- Cd2Hg2SeTe3 (#156): PET-OMat-S (machine-learned potential) elastic constant C44 11.23 GPa, Poisson's ratio (Hill average) 0.335, longitudinal speed of sound in a polycrystal 2.856 km/s, transverse speed of sound in a polycrystal 1.423 km/s, elastic Debye temperature 145.2 K
- MgCdZn2Te4 (#111): PET-MAD-S 1.6+D3(BJ) (machine-learned potential) elastic constant C44 24.40 GPa, Poisson's ratio (Hill average) 0.317, longitudinal speed of sound in a polycrystal 3.601 km/s, transverse speed of sound in a polycrystal 1.862 km/s, elastic Debye temperature 198.2 K